DFT results

YHfGa6 (P4/mmm) was studied in r2SCAN meta-GGA, where its lightness (L*) equals 84, its CIE a* equals 1, its CIELAB b* equals -2 and its C* (CIELAB color) equals 3.